Computed values

## Sc$_{3}$ZnGa$_{2}$ in P4/mmm
DFT (LDA) results
mean density of states in a window of roughly ±0.4 eV centred on E$_{F}$: 0.605 states/eV per atom

## Fe$_{4}$CoAl in P4/mmm, neutral Al-on-Fe antisite (Al$_\text{Fe}$) (14-fold site), 24-atom host supercell
DFT-PBEsol results
mean density of states in a window of roughly ±0.4 eV centred on E$_{F}$: 0.883 states/eV per atom
spin polarisation of the electronic states near the Fermi level: -0.69 %
M$_{tot}$ per cell: 36.21 μ_B
maximum site-projected spin moment: 2.529 μ_B